Calculated properties

gas-phase dissociative ionization e⁻ + SbCl2(NMe2) → SbCl(NMe2)⁺ + Cl + 2 e⁻ by r2SCAN-D4//ωB97X-D3(BJ) (remark: not checked against measurements) → thermochemical reaction threshold ΔE(0 K) 10.27 eV
gas-phase dissociative ionization e⁻ + BH(OtBu) → BH + OtBu⁺ (rearranged) + 2 e⁻ by CCSD(T)//ωB97X-D3(BJ) (remark: not checked against measurements) → thermochemical reaction threshold ΔE(0 K) 10.99 eV
the gas-phase ion-pair formation e⁻ + ZrHF → ZrH⁺ + F⁻ + e⁻ by ωB97M-V//ωB97X-D3(BJ) (remark: not checked against measurements) → thermochemical reaction threshold ΔE(0 K) 9.88 eV
gas-phase dissociative ionization e⁻ + SeMe(SH) → SeMe⁺ + SH + 2 e⁻ by ωB97M-V//ωB97X-D3(BJ) (remark: not checked against measurements) → thermochemical reaction threshold ΔE(0 K) 11.21 eV
H atom elimination from CoH$_2$ upon gas-phase electron capture to leave the CoH⁻ anion by PBE0-D3(BJ)//ωB97X-D3(BJ) (remark: not checked against measurements; a ground state's spin is unsure) → thermochemical reaction threshold ΔE(0 K) 1.72 eV
gas-phase dissociative electron attachment e⁻ + MoO2MeCl → MoO2Cl + CH3⁻ by PBE0-D3(BJ)//ωB97X-D3(BJ) (remark: not checked against measurements) → thermochemical reaction threshold ΔE(0 K) 3.02 eV
the gas-phase dissociative electron attachment e⁻ + Cu(acac) → Cu + acac⁻, acac: acetylacetonato by PBE0-D3(BJ)//ωB97X-D3(BJ) (remark: not checked against measurements) → thermochemical reaction threshold ΔE(0 K) 0.55 eV
ion-pair production in the gas phase (e + AsOF$_2$ → AsOF⁺ + F⁻ + e) by ωB97M-V//ωB97X-D3(BJ) (remark: not checked against measurements) → thermochemical reaction threshold ΔE(0 K) 10.33 eV
the gas-phase dissociative ionization e⁻ + GaMe(NH3) → GaMe⁺ + NH3 + 2 e⁻ by r2SCAN-D4//ωB97X-D3(BJ) (remark: not checked against measurements) → thermochemical reaction threshold ΔE(0 K) 8.08 eV
the gas-phase ion-pair formation e⁻ + Mo(OH)4 → Mo(OH)3⁺ + OH⁻ + e⁻ by PBE0-D3(BJ)//ωB97X-D3(BJ) (remark: not checked against measurements; a ground state's spin is unsure) → thermochemical reaction threshold ΔE(0 K) 9.44 eV
dissociative electron ionisation of an isolated CH$_3$CF$_3$ molecule into CH$_3$CF$_2$⁺, atomic fluorine and 2 outgoing electrons, parent molecule: 1,1,1-trifluoroethane by ωB97M-V//ωB97X-D3(BJ) → thermochemical reaction threshold ΔE(0 K) 13.09 eV
electron-induced loss of a singly charged chlorine cation from gas-phase BCl(NH$_2$)$_2$ leaving neutral B(NH$_2$)$_2$ and 2 free electrons by CCSD(T)//ωB97X-D3(BJ) (remark: not checked against measurements) → thermochemical reaction threshold ΔE(0 K) 18.19 eV
the gas-phase dissociative electron attachment e⁻ + MoO2HCl → MoO2Cl⁻ + H by PBE0-D3(BJ)//ωB97X-D3(BJ) (remark: not checked against measurements; a ground state's spin is unsure) → thermochemical reaction threshold ΔE(0 K) 0.38 eV
gas-phase dissociative ionization e⁻ + IrCp(CO)(CNMe) → IrCp(CO)⁺ + CNMe + 2 e⁻, CNMe: methyl isocyanide by B2GP-PLYP-D3(BJ)//ωB97X-D3(BJ) (remark: not checked against measurements) → thermochemical reaction threshold ΔE(0 K) 10.19 eV
gas-phase dissociative ionization e⁻ + B(OEt) → B + OEt⁺ (rearranged) + 2 e⁻ by ωB97M-V//ωB97X-D3(BJ) (remark: not checked against measurements) → thermochemical reaction threshold ΔE(0 K) 12.57 eV
gas-phase dissociative electron attachment e⁻ + NiMe2 → NiMe + CH3⁻ by B2GP-PLYP-D3(BJ)//ωB97X-D3(BJ) (remark: not checked against measurements; a ground state's spin is unsure; spin-contaminated) → thermochemical reaction threshold ΔE(0 K) 2.17 eV
the gas-phase dissociative ionization e⁻ + SOI2 → SI2 + O⁺ + 2 e⁻ by ωB97M-V//ωB97X-D3(BJ) (remark: not checked against measurements) → thermochemical reaction threshold ΔE(0 K) 17.54 eV
gas-phase dissociative ionization e⁻ + Se(NMe2)(OH) → Se(OH)⁺ + NMe2 + 2 e⁻ by PBE0-D3(BJ)//ωB97X-D3(BJ) (remark: not checked against measurements) → thermochemical reaction threshold ΔE(0 K) 11.27 eV
the gas-phase dissociative electron attachment e⁻ + GaH2Ph → GaH2⁻ + Ph by ωB97M-V//ωB97X-D3(BJ) (remark: not checked against measurements) → thermochemical reaction threshold ΔE(0 K) 2.53 eV
gas-phase dissociative electron attachment e⁻ + Hf(tBu)Cl3 → Hf(tBu)Cl2 + Cl⁻ by r2SCAN-D4//ωB97X-D3(BJ) (remark: not checked against measurements) → thermochemical reaction threshold ΔE(0 K) 1.81 eV
electron-induced loss of a singly charged bromine cation from gas-phase AsOBr$_2$ leaving neutral AsOBr and 2 free electrons by ωB97M-V//ωB97X-D3(BJ) (remark: not checked against measurements) → thermochemical reaction threshold ΔE(0 K) 12.44 eV
dissociative electron ionisation of an isolated MoBr(CO)2 molecule into Mo(CO)2⁺, atomic bromine and 2 outgoing electrons by CCSD(T)//ωB97X-D3(BJ) (remark: not checked against measurements; a large triples correction; a ground state's spin is unsure) → thermochemical reaction threshold ΔE(0 K) 10.53 eV
F atom elimination from CF$_2$I upon gas-phase electron capture to leave the CFI⁻ anion by r2SCAN-D4//ωB97X-D3(BJ) (remark: not checked against measurements) → thermochemical reaction threshold ΔE(0 K) 2.60 eV
gas-phase dissociative electron attachment e⁻ + HfCl3(OtBu) → HfCl3⁻ + OtBu by PBE0-D3(BJ)//ωB97X-D3(BJ) (remark: not checked against measurements) → thermochemical reaction threshold ΔE(0 K) 4.17 eV